First-principles data

r2SCAN meta-GGA gives TiZr₄S₅ in C2/m a ΔHf of -1.58 eV atom⁻¹. r2SCAN meta-GGA predicts that CsGeO6Br in P312 (on the lattice of CsGeO6I) has a Voigt–Reuss–Hill shear modulus of 29.51 GPa, a polycrystalline Young's modulus (Hill) of 73.79 GPa, an elastic stiffness coefficient c11 of 151.7 GPa, an elastic stiffness coefficient c12 of 51.11 GPa, an elastic stiffness coefficient c13 of 9.80 GPa and an elastic stiffness coefficient c33 of 60.35 GPa. MACE-MPA-0 (machine-learned potential) gives NiCaPH in P6₃mc a ΔHf of -0.69 eV atom⁻¹. MACE-MPA-0 (machine-learned potential) gives In₂Ag₂Au₇ in C2/m (ε_[001] = +0.5%, uniaxial) an energy difference ΔE with respect to the unstrained lattice of 0.069 meV/atom and a σ (uniaxial, tension positive) of 0.223 GPa. mBJ predicts that Ag3NbO4 in I-42m has a me* of 0.65 m_e. DFT-LDA gives PtCo₂ in Cmcm (90° magnetic spiral) a total magnetic moment per atom of 0.00 Bohr magnetons per atom. DFT (PBEsol) predicts that a sheet of CoCl₂ (remark: doubtful) has a WF of 5.95 eV. r2SCAN meta-GGA gives NbSiC₂ in R3m a volume of 12.3 Å^3/atom. HSE06+D3 gives C₆H₈O₄ in P1 (+3.6% biaxial strain parallel to (010)) a computed band gap of 5.03 eV. r2SCAN meta-GGA gives Ta3Co in Cmcm (on the lattice of Ta3Rh) a total magnetic moment per atom of 0.30 Bohr magnetons per atom. PBEsol+DMFT predicts that Al₅CuNi₂ in P2 (keeping the Ni₂AgAl₅ lattice) has a largest local d moment surviving at long times in the paramagnet of 0.025 μ_B, a highest instantaneous on-site magnetic moment of the d electrons of 0.967 μ_B and a mass enhancement m*/m of 1.110. HSE06 hybrid DFT gives Ag3AuCd2O8 in P-1 an a-axis length of 5.913 angstrom, a b of 5.920 angstrom, a unit-cell edge length c of 6.502 angstrom, a calculated density of 8.274 g/cm^3 and an average nearest-neighbor distance ⟨dNN⟩ of 2.043 angstrom. AK13 predicts that CoCl3 in C2/m has a computed minimum direct energy gap of 1.744 eV. PET-OMat-S (machine-learned potential) gives MnV2Te4 in Cm (remark: doubtful: it relaxed to a cell whose proportions differ from the given one's by over 8%) a ΔHf of -0.30 eV atom⁻¹. HSE06 hybrid DFT gives sinoite (Si₂N₂O) ([100]–[001] shear strain: +3.6%) a computed minimum direct energy gap of 6.598 eV, an energy difference ΔE with respect to the unstrained lattice of 3.101 meV/atom and a shear stress τ of 2.321 GPa. r2SCAN meta-GGA predicts that CaZrSeO6 in P312 has an elastic stiffness coefficient c33 of 117.1 GPa, an elastic stiffness coefficient c44 of 42.71 GPa, a Poisson's ratio (Voigt–Reuss–Hill average) of 0.297, a longitudinal wave speed cL in a polycrystal of 6.394 km/s, a transverse sound velocity vt of the polycrystalline aggregate of 3.437 km/s and a Debye temperature derived from elastic moduli of 486.8 K. HSE12s predicts that CuCo₂Nb in I4/mmm (keeping the MoCo₂Cu lattice) has a computed band gap of 0.00 eV. ωB97X predicts that CsRb2MnO4 in I-42m has a computed band gap of 8.85 eV. Measurements on unstrained BaO (rock-salt, Fm-3m) find a refractive index of 1.98 (at 589 nm). GW (G₀W₀@PBEsol) predicts that NiAs-type BaO in P63/mmc (-1.6% biaxial strain in the (11-20) plane) has an absorption edge at α = 10 μm⁻¹ of 4.871 eV, an optical reflectivity at a wavelength of 589 nm of 11.92 %, an optical constant n at 589 nm of 2.055, an extinction coefficient κ (λ = 589 nm) of 0.000, an optical constant n at 193 nm of 2.313 and an extinction coefficient κ (λ = 193 nm) of 0.789. TPSS gives Pb2SnMg2Se5 in I4mm a me* of 0.15 m_e. HSE06 hybrid DFT gives Pb4Cd2O4BrCl3 in P1 (-1.5% biaxial strain in the (010) plane) a me* of 0.45 m_e. vdW-DF3-opt1 predicts that Ti4AlSn in P-6m2 has a volume of 17.1 Å^3/atom. r2SCAN+D3(BJ) predicts that C₄H₆N₂O₄ in P1̄ has a longest C bond length in the first coordination shell of 1.535 angstrom. LAK predicts that Ta₃ZrBe₈ in Fmmm has a DOS within ~0.4 eV of EF of 0.329 states/eV per atom. PET-OMat-S+D3(BJ) (machine-learned potential) predicts that Zr₂Ti₂S₇Se in P3m1 (remark: without LO-TO splitting) has a highest-frequency Γ mode without LO–TO splitting of 364 1/cm. MS-B86bl gives InAg₂SbSe₄ in I4̄m2 a DOS within ~0.2 eV of EF of 0.254 states/eV per atom. DFT (PBEsol) gives Cr6SnP in Pm-3 a bulk modulus of 186 GPa. r2SCAN meta-GGA predicts that TiWO5 in Amm2 has a DOS within ~0.2 eV of EF of 0.081 states/eV per atom. r2SCAN+D3(BJ) predicts that Kr in Fm3̄m has a Voigt–Reuss–Hill shear modulus of 1.89 GPa, a polycrystalline Young's modulus (Hill) of 4.72 GPa, an elastic stiffness coefficient c11 of 4.62 GPa, an elastic stiffness coefficient c12 of 2.39 GPa and an elastic stiffness coefficient c44 of 2.69 GPa. DFT-LDA gives NiCo6Ag in P4/mmm a minimum optical phonon frequency ω_min at the Γ point (imaginary modes negative) of 114.4 1/cm. RPA@r2SCAN predicts that NiPtPdSi₃ in Pmm2 (remark: doubtful: it includes the strain energy of another functional's geometry) has a ΔHf of -0.23 eV atom⁻¹. HSE06 hybrid DFT gives CdPb₄Te₅ in I4/mmm ((001) biaxial strain, ε∥ = +2%, ε⊥ = 0) a computed band gap of 0.68 eV.